{"compound": "tetragonal Ca₂SnBi₄", "space_group": "I4/mmm, tetragonal", "method": "r2SCAN+rVV10", "real part of the relative permittivity at 633 nm": -17, "dielectric loss factor ε″ at 633 nm wavelength": 11}
{"compound": "cubic NiPdCuSb", "space_group": "F4̄3m, cubic", "method": "r2SCAN", "real part of the relative permittivity at 633 nm": 2.3, "dielectric loss factor ε″ at 633 nm wavelength": 8.2}
{"compound": "AuSn", "space_group": "Fddd", "method": "r2SCAN", "real part of the relative permittivity at 633 nm": -25, "dielectric loss factor ε″ at 633 nm wavelength": 21}
{"compound": "monoclinic Y₃Pd₂Ga₄", "space_group": "C2/m, monoclinic", "method": "r2SCAN", "real part of the relative permittivity at 633 nm": -7.0, "dielectric loss factor ε″ at 633 nm wavelength": 15}
{"compound": "trigonal BaNi₆B₄", "space_group": "P3̄m1, trigonal", "method": "r2SCAN", "real part of the relative permittivity at 633 nm": 0.81, "dielectric loss factor ε″ at 633 nm wavelength": 14}
{"compound": "hexagonal Sc₄GeC₂Bi", "space_group": "P6̄m2, hexagonal", "method": "r2SCAN", "real part of the relative permittivity at 633 nm": -0.31, "dielectric loss factor ε″ at 633 nm wavelength": 17}
{"compound": "tetragonal Y₅Pd₂Sb", "space_group": "I4/mcm, tetragonal", "method": "r2SCAN", "real part of the relative permittivity at 633 nm": -4.3, "dielectric loss factor ε″ at 633 nm wavelength": 13}
{"compound": "tetragonal Y₂Pt₅Cu₂Au", "space_group": "P4/mbm, tetragonal", "method": "r2SCAN", "real part of the relative permittivity at 633 nm": -2.8, "dielectric loss factor ε″ at 633 nm wavelength": 23}
{"compound": "LaCoAsN", "space_group": "P4/nmm", "method": "r2SCAN", "real part of the relative permittivity at 633 nm": 10, "dielectric loss factor ε″ at 633 nm wavelength": 5.3}
{"compound": "hexagonal URu₃B₂", "space_group": "P6/mmm, hexagonal", "method": "r2SCAN", "real part of the relative permittivity at 633 nm": 5.5, "dielectric loss factor ε″ at 633 nm wavelength": 30}
{"compound": "BaNiGa", "space_group": "C2/m", "method": "r2SCAN+rVV10", "real part of the relative permittivity at 633 nm": -3.0, "dielectric loss factor ε″ at 633 nm wavelength": 13}
{"compound": "Fe2TiGa", "space_group": "Fm-3m", "method": "r2SCAN", "real part of the relative permittivity at 633 nm": 0.78, "dielectric loss factor ε″ at 633 nm wavelength": 25}
{"compound": "monoclinic Pd₈Si₂Te", "space_group": "C2/m, monoclinic", "method": "r2SCAN", "real part of the relative permittivity at 633 nm": -4.4, "dielectric loss factor ε″ at 633 nm wavelength": 18}
{"compound": "tetragonal NiIrZn", "space_group": "I4mm, tetragonal", "method": "r2SCAN", "real part of the relative permittivity at 633 nm": -8.4, "dielectric loss factor ε″ at 633 nm wavelength": 34}
{"compound": "HfMoAs4", "space_group": "Cm", "method": "r2SCAN", "real part of the relative permittivity at 633 nm": 18, "dielectric loss factor ε″ at 633 nm wavelength": 22}
{"compound": "cubic Sr₃Au₄Al₄", "space_group": "I4̄3m, cubic", "method": "r2SCAN", "real part of the relative permittivity at 633 nm": -6.0, "dielectric loss factor ε″ at 633 nm wavelength": 18}